Within GW (G0W0 from HSE06), Sb2Se4SnTe [No. 1] is found to have a theoretical band gap Eg of 1.76 eV.